Task: estimate the r2SCAN+D4 result for W2O5Cl2 (Fmm2).
Answer: density 5.37 g/cm³ and energy above competing phases 3 meV/atom

Task: estimate the DFT-PBEsol result for AlAs on GaAs at −0.5% strain, cation first.
Answer: size of the barrier's strain 0.763 %

Q: What does DFT (r2SCAN) give for the (210) LaLuMg2 surface (#225)?
A: The surface energy is 1.04 J/m2.

Q: What does DFT-PBE give for the +0.5%-strained surface terminated by H2N–Si–CH2–Si(NH)–OH dimers?
A: The strain and crowding energy is 1.25 eV per dimer.

Q: What does r2SCAN+rVV10 give for RbSbO2 (C2/c)?
A: The density is 4.92 g/cm³ and the cohesive energy is 4.01 eV/atom.

Q: What does DFT (r2SCAN) give for Gd2Co2I (#187)?
A: The formation energy is -0.58 eV/atom.

Q: What does DFT (r2SCAN) give for W2P3 (#12)?
A: The volume is 15.6 Å³/atom.

Q: What does DFT-PBE give for Pa3Sb4 (#220)?
A: The volume is 27.5 Å³/atom.

Task: estimate the DFT code (r2SCAN) result for the 4H polytype of SiC containing 10^20.5 Al dopant atoms/cm³ after 2200 °C growth in a 10^−1 bar hydrogen ambient with anion share 0.5 followed by annealing at 1200 °C (remark: hydrogen from H2 or its compound with the anion, whichever gives it the lower chemical potential).
Answer: log10 of the holes per cm³ 20.50, acceptor level 0.160 eV and supersaturation -0.0795 eV

Task: estimate the r2SCAN+rVV10 result for Mo2O4(P2O7) (P21/m).
Answer: formation energy -2.20 eV/atom

Q: What does our DFT code (PBE) give for gold on a film of 2 MgSe atomic layers on (110)-oriented InP?
A: The electron barrier is 0.912 eV, the log10 of the density of mid-gap states is 13.16 per eV and cm² and the work of separation is 0.893 J/m².

Task: estimate the DFT-PBE result for the H2N-Si-Si-OCH3 dimer structure.
Answer: strain and crowding energy 0.16 eV per dimer and ionisation energy 3.76 eV

Task: estimate the DFT (r2SCAN) result for the (001) ZrAlSb surface (#129).
Answer: work function 4.18 eV

Q: What does r2SCAN+rVV10 give for Th2BiSb3 (#115)?
A: The volume is 30.1 Å³/atom.

Task: estimate the DFT (r2SCAN) result for NdNiAl2 (#63) (remark: 4f moments left out).
Answer: net magnetic moment 0.00 μB/atom

Task: estimate the learned potential, on a structure that it relaxed and DFT didn't result for the (001) NdNi2Sn2 surface (#129).
Answer: adsorption energy of H by a learned potential, which relaxed the structure -0.08 eV, adsorption energy of CH3 by a learned potential, which relaxed the structure 0.62 eV and adsorption energy of H less that of CH3 by a learned potential, which relaxed the structure -0.70 eV

Task: estimate the DFT (r2SCAN) result for Ir2PdPt2 (#139).
Answer: volume 14.8 Å³/atom

Task: estimate the DFT code (r2SCAN) result for Zn-doped GaAs (10^20.7 cm⁻³) grown at 1000 °C with an anion share of 0.68 (remark: in holes, at the solubility limit).
Answer: log10 of the doping limit per cm³ 20.82

Q: What does r2SCAN+rVV10 give for β-ZnB4O7?
A: The formation energy is -2.47 eV/atom.

Task: estimate the DFT (r2SCAN) result for Y3Sc4Ni2 (P-62m).
Answer: volume 23.4 Å³/atom

Q: What does VASP (PBE, half hole) give for the Si dimer terminated by F on the left atom and Br on the right at a strain of +1%?
A: The Si 2p shift of the right atom is 0.61 eV.

Q: What does r2SCAN+D4 give for AlOCl (Pmmn)?
A: The theoretical least direct gap is 6.97 eV.

Q: What does VASP (PBEsol) give for ZnTe with 1% ZnSe, doped with 10^19.85 cm⁻³ P and 10^19.3 cm⁻³ Cl, grown at 1000 °C with anion share 0.32?
A: The log10 of the holes per cm³ is 19.71, the acceptor level is 0.0453 eV, the log10 of the solubility per cm³ is 20.30 and the supersaturation is 0.211 eV.

Task: estimate the DFT (r2SCAN) result for the (001) K2Ba2Ta3O10 surface (#139).
Answer: surface energy 0.40 J/m2

Task: estimate the VASP (PBEsol with hybrid band edges) result for GeSi alloy (Si fraction: 15%, dopant: Ga, doping level: 10^20.28/cm³, growth temperature: 870 °C).
Answer: log10 of the holes per cm³ 20.28, acceptor level 0.0134 eV, log10 of the compensating charge per cm³ 15.16, log10 of the solubility per cm³ 20.55 and supersaturation -0.183 eV

Task: estimate the r2SCAN+rVV10 result for the (110) surface of La2ThSi2 (P4/mbm).
Answer: surface energy 1.34 J/m2

Task: estimate the hybrid DFT (HSE06) result for Ba3AlN3 (P63/m).
Answer: theoretical band gap 1.12 eV

Task: estimate the PBEsol barriers and modes in the five-frequency model result for Ge in Cu at 520 °C and +0.4 GPa (remark: positive pressure is hydrostatic tension).
Answer: log10 of the solute's D in cm²/s -13.79

Task: estimate the RPBE result for the (11-1) surface of La2Rh2Ga (C2/c) (remark: on (11−1), nearest to Rh).
Answer: energy of N2's fragments side by side in RPBE -0.99 eV

Task: estimate the r2SCAN+rVV10 result for GdOBr (P4/nmm).
Answer: density 6.89 g/cm³, energy above competing phases -133 meV/atom and cohesive energy 6.09 eV/atom

Task: estimate the DFT (r2SCAN) result for HfNF (Pmmn).
Answer: density 8.80 g/cm³, energy above competing phases 77 meV/atom and cohesive energy 6.78 eV/atom

Q: What does hybrid DFT (HSE06) give for SnS2 (#227)?
A: The theoretical band gap is 2.02 eV.
Experiment gives SnS2 (hexagonal, P-3m1) a band gap of 2.3 eV.